Simulation summary

ωB97X-D3(BJ) gives gaseous Os(OH)⁻ (quintet, anion of: hydroxoosmium) a Os-O distance of 2.016 Å.